Task: estimate the MACE-MPA-0 (machine-learned potential) result for Ca3Ga3Ge2SbO14 (space group P321).
Answer: elastic tensor component C44 24.93 GPa, Poisson's ratio (Voigt–Reuss–Hill average) 0.352, isotropic aggregate VP 5.479 km/s, speed of sound (shear waves, polycrystal) 2.620 km/s and elastic-constant Debye temperature TD 371.6 K

Task: estimate the PBEsol result for B2 PdAl (space group Pm-3m).
Answer: elastic tensor component C44 89.87 GPa, Poisson's ratio (Voigt–Reuss–Hill average) 0.354, isotropic aggregate VP 5.590 km/s, speed of sound (shear waves, polycrystal) 2.658 km/s and elastic-constant Debye temperature TD 368.5 K

Q: What does PET-OMat-S+D3(BJ) (machine-learned potential) give for KInSe2 (space group I-4m2)?
A: The elastic tensor component C44 is 10.85 GPa, the Poisson's ratio (Voigt–Reuss–Hill average) is 0.308, the isotropic aggregate VP is 3.249 km/s, the speed of sound (shear waves, polycrystal) is 1.711 km/s and the elastic-constant Debye temperature TD is 185.1 K.

Q: What does PET-OMAD-S (machine-learned potential) give for MoRh (space group P-6m2)?
A: The elastic tensor component C44 is 95.77 GPa, the Poisson's ratio (Voigt–Reuss–Hill average) is 0.343, the isotropic aggregate VP is 5.347 km/s, the speed of sound (shear waves, polycrystal) is 2.614 km/s and the elastic-constant Debye temperature TD is 360.5 K.